Simulation summary

When the Ga$_{Si}$-V$_{C}$ complex in 4H-carborundum (4H polytype, charge 0, spin 1/2, on the hexagonal site of Si and the quasi-cubic site of C, about Cs symmetry, nucleus: C with 4 Si at 1.88 to 1.91 Å, 1.89 Å from the atom with the most spin) is calculated with PBEsol on HSE06 geometries, the ¹³C Fermi contact term a is 25.1 MHz, the b(¹³C) (where A∥ = a + 2b) is 2.14 MHz and the N↑ − N↓ in the atom's Voronoi cell is 0.027 electrons.